Simulation summary

Y3CuAg2 [No. 123]
functional: r²SCAN
interband ε2 (0.5 eV): 62
interband ε2 (0.75 eV): 51
interband ε2 (1 eV): 28
interband ε2 (1.25 eV): 11
interband ε2 (1.5 eV): 6.9
interband ε2 (2 eV): 6.1

Ta2MoB6 [No. 191]
functional: r²SCAN
absorption of a small sphere in water (400 to 700 nm): 15 μm²/μm³
absorption of a small sphere in water (700 to 1350 nm): 2.4 μm²/μm³